Calculated properties

At the r2SCAN level, an O atom (neighbours Ga at 1.88 Å (which has 5 O), Zn at 2.01 Å (4 O), Zn at 2.02 Å (4 O), Ga at 2.07 Å (4 O); 2.43 Å from the defect) at interstitial H (charge -1; as H on metal; nearest metals Ga at 1.5 Å, Zn at 2.6 Å, Ga at 3.0 Å, Ga at 3.0 Å and Ga at 3.1 Å) in amorphous In-Ga-Zn oxide (In:Ga:Zn = 1:3:2) (remark: not checked against measurements; a learned potential made the glass; usually not the lowest form at this charge; without the cell's charged background, about 0.2 eV higher per unit of positive charge; with the core hole its sign may differ) shows an initial-state O 1s core-level shift (CLS) from the mean O binding energy in the defect-free film of -0.06 eV and an initial-state ΔBE(O 1s) vs. the same atom without the defect of -1.00 eV.
According to r2SCAN+rVV10//rev-vdW-DF2, the reaction CH2C(CH)O* + O* → CH2C(C)O* + OH* on Pt(111) (remark: the same calculation in rev-vdW-DF2 missed its lab check) has a barrier height from the separately adsorbed reactants of 1.54 eV.
According to LAK, ScOs2 in P63/mmc (r2SCAN structure) has a resistivity–mean free path product for transport along a, constant-λ approximation of 17.6 ×10⁻¹⁶ Ω m², a resistivity–mean free path product for transport along c, constant-λ approximation of 6.23 ×10⁻¹⁶ Ω m² and a ρ×λ figure of merit (constant mean free path, from the isotropic average of the conductivity tensor) of 10.9 ×10⁻¹⁶ Ω m².
According to r2SCAN+rVV10, perovskite LaScO3 (stress-free, space group Pnma) (remark: not checked against measurements) has a mean bond distance around La of 2.518 Å, a La-site ECoN of 6.6, a mean bond distance around Sc of 2.098 Å and a Sc-site ECoN of 6.
According to rev-vdW-DF2, an ordered monolayer of the carboxylic acid C12H24O2 (R-COOH → RCOO* + H*, R = undecyl, H* on a surface anion) on bare monoclinic HfO₂(001) substrate (packing density 2.53 molecules/nm², 2 per supercell) (remark: this kind of calculation missed its lab check; such tilts were far too large; includes a rearrangement of the surface) has an average tilt of the tails away from the perpendicular to the surface of 64 °.
According to r2SCAN, an O atom (neighbours In at 2.10 Å (which has 6 O), In at 2.11 Å (5 O), Zn at 2.14 Å (4 O), In at 2.18 Å (4 O); 2.7 Å from the defect) at an O vacancy (charge 0; the missing O was bonded to 3 In and 1 Zn; nearest metals Zn at 1.9 Å, In at 2.0 Å, In at 2.1 Å, In at 2.3 Å and In at 3.7 Å) in amorphous oxide with a metal composition of In:Ga:Zn = 4:1:1 (remark: not checked against measurements; a learned potential made the glass; it may ionize in a larger cell; with the core hole its sign may differ) has an initial-state O 1s core-level shift (CLS) from the mean O binding energy in the defect-free film of 0.60 eV and an initial-state ΔBE(O 1s) vs. the same atom without the defect of 0.42 eV.
At the HSE06 level, a Fe-for-Zr substitution (Fe_Zr) in monoclinic ZrO₂ (charge -1, spin 5/2, about C1 symmetry, nucleus: O with 3 Zr at 2.14 to 2.30 Å and 1 Fe at 2.17 Å, 2.17 Å from the atom with the most spin) shows a ¹⁷O HFC principal value Aii (lowest in magnitude) of -5.79 MHz, a ¹⁷O A-tensor eigenvalue of intermediate magnitude of -6.38 MHz, a ¹⁷O HFC principal value Aii (greatest in magnitude) of -12.3 MHz and a core-polarization contribution to the ¹⁷O isotropic hyperfine coupling constant of 1.77 MHz.
At the r2SCAN+rVV10 with PBEsol's Born charges and ε∞ level, Ruddlesden-Popper Ba2SnO4 in I4/mmm shows a low-frequency dielectric constant (at 0 K) of 17.1.
According to ωB97M-V//ωB97X-D3(BJ), the gas-phase dissociation AcOMe⁻ (in loosely held pieces) → CH3OCO + CH3⁻ (parent molecule: methyl acetate) (remark: not checked against measurements; the ion is at best metastable) has a ΔE_diss(0 K) of 3.65 eV.
According to LAK on r2SCAN geometries, an H atom (neighbours Ga at 1.63 Å (which has 3 O), Zn at 1.77 Å (3 O); nearest O at 2.70 and 2.71 Å) at an O vacancy holding one H (charge 0; as H on metal; the missing O was bonded to 2 Ga and 1 Zn; nearest metals Zn at 1.8 Å, Ga at 1.9 Å, Ga at 1.9 Å, Zn at 3.2 Å and In at 3.3 Å) in amorphous InGaZnO₄ (remark: a learned potential made the glass; it may ionize in a larger cell; this form is never the stable one in HSE06) has a Ns↑ − Ns↓ in the atom's PAW sphere of 0.025 electrons.
At the r2SCAN+rVV10 level, the reaction Si-CH3 + HCl → Si-Cl + CH4 of one molecule with one Si-CH3 bond in hydrogenated amorphous silicon carbonitride (SiCN:H) with 39% H (modelled as Si36N22C28H54) (at one 1.87 Å bond picked for a low transition state and for a low product, with the attacked Si bonded to 2 N and 2 C, and the leaving C to 3 H and 1 Si at angles of 110°, 111° and 113° to the bond, in the product) (remark: the glass is a bond-switching model) shows a distance of the molecule's chlorine atom from the attacked silicon atom of 2.10 Å.
At the CCSD(T)//PBE0-D3(BJ) level, the gas-phase reaction [TiH4]2 → 2 TiH4 (remark: not checked against measurements) shows an enthalpy of dissociation at 298 K of 208.4 kJ mol⁻¹.
According to RPBE ΔSCF on r2SCAN+rVV10 geometries, a surface W atom (bonded to 3 N; 2.2 Å below the surface's top heavy atom; one of 16 alike) of bare tetragonal W2N(001), of the β-Mo2N type (remark: its lab check passed, but had no case like this; the surface is metastable, as it has a lower form) has a W 4f7/2 binding energy shift relative to the substrate peak of -0.19 eV.
According to LAK with a full core hole on r2SCAN geometries, an O atom (neighbours Ga at 1.82 Å (which has 4 O), Ga at 1.92 Å (5 O), Zn at 1.92 Å (4 O)) in amorphous oxide with a metal composition of In:Ga:Zn = 2:1:2 (melt-quench model no. 1, without defects, 1 eV smearing, energy calibration from the experimental ZnO peak position) (remark: such values missed their lab check; a learned potential made the glass) has an O K-edge XANES onset energy at σ = 0.25 Mb of 532.54 eV, an O K-edge XAS centroid (528–548 eV) of 538.49 eV, an E_peak (O K-edge XAS, peak 1 of 2) of 536.0 eV and an energy position of oxygen K-edge XANES peak 2 of 2 of 538.8 eV.
At the rev-vdW-DF2 level, MoOF₄* + Si(CH₃)₃* → MoOF₃* + SiF(CH₃)₃* on Mo(110) (remark: this method missed its lab check; only an estimate, as no saddle converged) shows a barrier height from the separately adsorbed reactants of 0.56 eV.
At the transition-state theory on r2SCAN+rVV10 level, (1,3-cyclohexadiene)(p-cymene)ruthenium adsorbed on a full inhibitor layer of aniline (bound by aniline → C6H6N* + ½ H2; 1.9 per nm²) on clean (0001) surface of ruthenium (1.57 nm² surface unit cell) (remark: not checked against measurements; with estimated vibrations) shows an Arrhenius activation energy for molecular desorption (250 °C) of 1.09 eV, a log10(ν_des / s⁻¹) for desorption of the intact molecule at 250 °C of 18.9, a base-10 logarithm of the rate constant for desorption of the intact molecule in s⁻¹ at 150 °C of 5.9, a base-10 logarithm of the rate constant for desorption of the intact molecule in s⁻¹ at 250 °C of 8.4 and a base-10 logarithm of the rate constant for desorption of the intact molecule in s⁻¹ at 350 °C of 10.1.
According to HSE06, monoclinic (P21/c) HfO2 with Pr on 12.5% of the cation sites and compensating vacancies on 3.12% of the O sites (stress-free, one quasi-random Hf28Pr4O62 cell) (remark: not checked against measurements; 4f levels left out) has a calculated band gap (counting any defect levels) of 5.34 eV.
According to rev-vdW-DF2//r2SCAN+rVV10, the reaction Sb(CH3)3(g) → Sb(CH3)2* + CH3* (dissociative adsorption) at two neighbouring rebonded atoms at a step's foot (bare Si and bare Si) on otherwise H-covered Si(001)-2×1 with rebonded SB steps (4.73 nm² cell) (remark: not checked against measurements) has an adsorption energy before reaction (negative if bound) of -1.50 eV and a reaction energy ΔE, separated reactants → product of -3.05 eV.
According to PBE0-D3(BJ), gaseous Zr(OMe)4(C2H4) has a magnitude of the dipole moment of 0.52 D, an E_HOMO of -7.44 eV, a calculated E_gap (HOMO-LUMO) of 7.20 eV, a ZPE of 569.9 kJ mol⁻¹, a S°_298 of 637 J/(mol K) and a wavenumber of the strongest IR-active mode in the harmonic approximation of 1216 1/cm.
At the rev-vdW-DF2 level, CHC adsorbed on the Si-precovered (10.4 nm⁻²), Ni/Si-terminated (111) surface of NiSi (1.16 nm² surface supercell) shows an adsorbate net charge from Bader charge analysis of -2.08 e, a change in surface work function after adsorption of -0.13 eV and an ω_max of the adsorbate (harmonic) of 2972 1/cm.
According to PBE0-D3(BJ)/SMD//B3LYP-D4, the aqueous cleavage of the B-O bond of B(OH)2-OSi(OH)3 (a cluster model of borosilicate glass) by water (helped by ethylenediamine) (3 further explicit waters, etchant at 1 mol/L, associative path) (remark: this method missed its lab check; in ωB97M-V/SMD it lies below a neighboring minimum, so is no barrier from that side) has a ΔG(TS2, 2 H transfers) vs. separated reactants at 25 °C of 14.4 kJ mol⁻¹.
At the ωB97M-V//ωB97X-D3(BJ) level, the gas-phase dissociation InMe(OAc)⁺ → In(OAc) + CH3⁺ (remark: not checked against measurements) shows a ΔE_diss(0 K) of 4.03 eV.
According to r2SCAN+rVV10, Ce-alloyed polar Pca2₁ HfO₂ with Ce on 9.38% of cation sites (fully relaxed, single Hf₂₉Ce₃O₆₄ SQS) has an a of 5.261 Å, a unit-cell parameter b of 5.060 Å and a cell length c of 5.090 Å.
At the ωB97M-V/SMD//B3LYP-D4 level, the aqueous-phase hydrolysis of the Y-O linkage by water in the YCl₂(H₂O)-OY(OH)₂(H₂O) cluster representing Y₂O₃ (extra explicit H2O: 3, medium: pure water, reaction: hydrolysis) (remark: this method missed its lab check; the metal has fewer neighbors than in many solids, so may react far more easily than its film; the metal may hold too few waters; ωB97M-V's barriers on metals are below measured ones; forms with a further bridge, which can be much lower, were left out) shows a Gibbs free energy of activation ΔG‡ at 25 °C for the greatest climb from the reactants or any previously reached minimum of 35.9 kJ mol⁻¹ and a log10 of the Eyring rate constant per bond (s⁻¹) in pure water at 25 °C of 6.5.